ωB97M-V//ωB97X-D3(BJ) predicts that gaseous IrCp(NMe3) (name: (cyclopentadienyl)(trimethylamine)iridium) has an Ir 5d contribution to the orbital occupied by the extra electron in the rearranged anion of 88 %, an Ir 6s contribution to the orbital occupied by the extra electron in the rearranged anion of 7 % and a ⟨r²⟩^(1/2) of the extra electron's orbital in the rearranged anion of 1.4 angstrom.